{"compound": "clean (100)-oriented TiN surface", "system": "reaction RuCp2 → C10H9Ru* + H* (by C-H scission, on the surface's metal atoms; RuCp2 = bis(cyclopentadienyl)ruthenium) at a full inhibitor layer of butanethiol (bound by BuSH → C4H9S* + ½ H2; 5.6 per nm²), less one molecule per cell,, at a gas pressure of 10 Pa, in a 1.78 nm² simulation cell", "method": "transition-state theory on optB88-vdW//r2SCAN+rVV10", "remark": "not checked against measurements; from a constrained structure, not a true saddle; the final products' energy is unknown; the reference layer relaxed to a lower form; with estimated vibrations", "log₁₀ of the net reaction rate per surface site (s⁻¹) at 150 °C, side reactions ignored": -41.6, "log₁₀ of the net reaction rate per surface site (s⁻¹) at 250 °C, side reactions ignored": -33.6, "log₁₀ of the net reaction rate per surface site (s⁻¹) at 350 °C, side reactions ignored": -28.1}
{"compound": "trigonal niobium subnitride (Nb₂N)", "space_group": "P3̄1m", "system": "Wᵢ center", "method": "PBEsol on r2SCAN geometries", "remark": "not checked against measurements; a lower, disordered structure isn't counted; it pushes an atom of N off its site", "W defect formation energy (reference: elemental bulk W) [eV]": 7.69}
{"compound": "aqueous conversion of [Co(NH3)(OH)(H2O)4]²⁺ (octahedral, singlet) to [Co(NH3)(OH)(H2O)4]²⁺ (octahedral, quintet)", "method": "r2SCAN-D4/SMD//B3LYP-D4 with no outer waters", "remark": "not checked against measurements", "ΔG⦵ at 25 °C [kJ/mol]": 22.8}
{"compound": "amorphous In-Ga-Zn oxide (In:Ga:Zn = 1:4:1)", "system": "O atom (bonded to 2 Ga and 2 Zn; 2.98 Å from the defect) at an O vacancy holding one H (charge +1; as H on metal; the missing O was bonded to 3 Ga; nearest metals Ga at 1.8 Å, Ga at 2.0 Å, Ga at 2.2 Å, Ga at 3.1 Å and Zn at 3.1 Å)", "method": "LAK on r2SCAN geometries", "remark": "such values missed their lab check; a learned potential made the glass", "¹⁷O NMR quadrupolar coupling parameter C_Q [MHz]": -3.15}
{"compound": "amorphous In-Ga-Zn oxide (In:Ga:Zn = 1:3:2)", "system": "In atom (neighbours O at 2.10, 2.14, 2.14, 2.23, 2.24 and 2.45 Å; nearest metal Ga at 3.09 Å; 2.8 Å from the defect) at interstitial H (charge 0; as H on metal; nearest metals Zn at 1.7 Å, Zn at 1.9 Å, Zn at 2.7 Å, In at 2.8 Å and Zn at 2.8 Å)", "method": "LAK on r2SCAN geometries", "remark": "a learned potential made the glass; the isotropic part lacks core polarization; this form is never the stable one in HSE06", "isotropic hyperfine interaction with the indium-115 nucleus [MHz]": -23.8, "¹¹⁵In A-tensor principal value (smallest by absolute value) [MHz]": -23.1, "intermediate-magnitude principal value of the ¹¹⁵In hyperfine tensor [MHz]": -23.9, "largest-magnitude principal value of the ¹¹⁵In hyperfine tensor [MHz]": -24.4}
{"compound": "Cu(100) + 7.9 I/nm² (adsorbed on the bare surface)", "system": "simulation cell with a 1.01 nm² cross-section parallel to the surface", "method": "r2SCAN+rVV10", "remark": "a rebuilt layer, which a real surface needn't reach; from a provisional projection", "average ICOHP of the intact Cu–Cu back bonds before surface modification, for a lifted surface Cu that binds 3 added I [eV]": -1.09, "modified-surface mean ICOHP for the intact backbonds to Cu at a lifted surface Cu atom that binds 3 of the introduced I atoms [eV]": -0.81}
{"compound": "cubic elemental silicon (Si)", "space_group": "Fd3̄m", "system": "(111) biaxial tension, equal in-plane strains, zero out-of-plane normal stress", "method": "r²SCAN", "remark": "not checked against measurements", "theoretical biaxial strength at the first true-stress peak [GPa]": 18.7, "in-plane equibiaxial strain ΔL/L0 at the stress peak [%]": 18, "ratio of theoretical strength to biaxial modulus (σth/M)": 0.080}
{"compound": "β-ZrF4(100)", "system": "reaction ZrBr* + F* + HBr(g) → ZrBr2* + HF(g) at a top Zr atom (originally bonded to 6 F), 1.54 nm² cell", "method": "ωB97M-V//r2SCAN+rVV10", "remark": "not checked against measurements; a state may be metastable", "ΔE of ligand uptake [eV]": 0.33}